Q: What does PBE0-D3(BJ)/SMD//B3LYP-D4 give for the aqueous cleavage of the Si-N bond of Si(NH2)3-NHSiH3 (a cluster model of silicon nitride) by NH2OH (by its O) (microsolvated by 3 extra waters, 1 mol/L etchant, associative route) (remark: this method missed its lab check; in ωB97M-V/SMD it lies below a neighboring minimum, so is no barrier from that side)?
A: The ΔG of TS2 vs. separated reactants (H transfer, 25 °C) is 42.6 kJ mol⁻¹.

Task: estimate the ωB97M-V/C-PCM//B3LYP-D4 result for the aqueous cleavage of the Si-Si bond of Si(OSiH3)(SiH3)2-SiH3 (a cluster model of silicon under its native oxide) by F⁻ (microsolvated by 3 extra waters, 1 mol/L etchant, associative route) (remark: this method missed its lab check; no saddle was found, so a constrained structure stands in for it).
Answer: Gibbs free energy of TS2 (Si–Si bond cleavage) relative to the separated reactants at 25 °C 60.9 kJ mol⁻¹

Q: What does PBE0-D3(BJ)/SMD//B3LYP-D4 give for the aqueous cleavage of the Si-C bond of Si(OH)3-CH2OH (a cluster model of a low-k film, as made or after a plasma) by acid hydrolysis with H3O⁺ (3 additional explicit water molecules, 1 M etchant, dissociative pathway) (remark: this method missed its lab check; no saddle was found, so a constrained structure stands in for it; probably too high, as the hydronium must stay beside the bond)?
A: The free energy of the second transition state (Si–O bond formation and hydrogen transfer) with respect to the isolated reactants at 25 °C is 126.3 kJ mol⁻¹.

Task: estimate the ωB97M-V/C-PCM//B3LYP-D4 result for the aqueous cleavage of the Si-N bond of Si(NHSiH3)2(NH2)-NHSiH3 (a cluster model of silicon nitride) by acid hydrolysis with H3O⁺ (3 further explicit waters, etchant at 1 mol/L, associative path) (remark: this method missed its lab check; in ωB97M-V/SMD it lies below a neighboring minimum, so is no barrier from that side).
Answer: ΔG of TS2 vs. separated reactants (H transfer, 25 °C) 14.6 kJ mol⁻¹

Q: What does r²SCAN-D4/SMD//B3LYP-D4 give for the aqueous cleavage of the B-O bond of B(OH)2-OPO(OH)2 (a cluster model of borophosphosilicate glass) by water (helped by H3PO4) (3 further explicit waters, etchant at 1 mol/L, associative path) (remark: this method missed its lab check; in ωB97M-V/SMD it lies below a neighboring minimum, so is no barrier from that side)?
A: The ΔG of TS2 vs. separated reactants (H transfer, 25 °C) is -17.3 kJ mol⁻¹.

Task: estimate the LC-ωPBE-D3(BJ)/SMD//B3LYP-D4 result for F⁻-induced Si–H bond scission in the SiGe model cluster Si(GeH3)2(OH)–H in water (microsolvated by 3 extra waters, 1 mol/L etchant, associative route) (remark: this method missed its lab check; no saddle was found, so a constrained structure stands in for it).
Answer: Gibbs free energy change ΔG on going from the separated reactants to the second TS (Si–H scission) at 25 °C 99.2 kJ mol⁻¹

Q: What does ωB97M-V/SMD//B3LYP-D4 give for the cleavage of the Si–O bond in the Al silicate model cluster Si(OH)3-OAl(OH)2(H2O) by aqueous HF (microsolvated by 3 extra waters, 1 mol/L etchant, associative route) (remark: this method missed its lab check; in ωB97M-V/SMD it lies below a neighboring minimum, so is no barrier from that side; includes the metal's uptake of water; the metal may hold too few waters; forms with a further bridge, which can be much lower, were left out)?
A: The ΔG(separated reactants → TS2) at 25 °C with 2 H transfers in TS2 is 26.6 kJ mol⁻¹.

Q: What does PBE0-D3(BJ)/SMD//B3LYP-D4 give for H3PO4-induced Hf–N bond rupture in the oxidized hafnium nitride surface model Hf(OH)3-NHHf(OH)3 under aqueous conditions (3 extra explicit H2O, [etchant] = 1 M, incoming ligand coordinates to the metal first) (remark: this method missed its lab check; no saddle was found, so a constrained structure stands in for it; includes the metal's uptake of water; the metal may hold too few waters; forms with a further bridge, which can be much lower, were left out)?
A: The Gibbs free energy change ΔG on going from the separated reactants to the second TS (Hf–N scission) at 25 °C is -122.7 kJ mol⁻¹.

Q: What does ωB97M-V/C-PCM//B3LYP-D4 give for the reaction in which aqueous F⁻ cleaves the Si-Cl bond of SiH3-Cl (microsolvated by 3 extra waters, 1 mol/L etchant, associative route) (remark: this method missed its lab check; no saddle was found, so a constrained structure stands in for it)?
A: The Gibbs free energy change ΔG on going from the separated reactants to the second TS (Si–Cl scission) at 25 °C is -32.8 kJ mol⁻¹.

Q: What does DLPNO-CCSD(T)/CBS//B3LYP-D4 plus ωB97M-V/SMD solvation give for aqueous-phase scission of the silicon–germanium bond in SiH3-GeH3 (a molecular model for SiGe) by the HF2⁻ ion (microsolvated by 3 extra waters, 1 mol/L etchant, associative route) (remark: this method missed its lab check; no saddle was found, so a constrained structure stands in for it)?
A: The Gibbs free energy change ΔG on going from the separated reactants to the second TS (Si–Ge scission) at 25 °C is 71.0 kJ mol⁻¹.

Task: estimate the LC-ωPBE-D3(BJ)/SMD//B3LYP-D4 result for the Si-O bond-breaking step for hydridosilsesquioxane (cluster model SiH2(OH)-OSiH3) reacting with F⁻ in water (microsolvated by 3 extra waters, 1 mol/L etchant, associative route) (remark: this method missed its lab check; no saddle was found, so a constrained structure stands in for it).
Answer: Gibbs free energy change ΔG on going from the separated reactants to the second TS (Si–O scission) at 25 °C 70.2 kJ mol⁻¹

Q: What does r²SCAN-D4/SMD//B3LYP-D4 give for Si–Si bond cleavage in the SiGe cluster model SiH(GeH3)(SiH3)-SiH3 by F⁻ in aqueous solution (microsolvated by 3 extra waters, 1 mol/L etchant, associative route) (remark: this method missed its lab check; no saddle was found, so a constrained structure stands in for it)?
A: The Gibbs free energy of TS2 (Si–Si bond cleavage) relative to the separated reactants at 25 °C is 112.2 kJ mol⁻¹.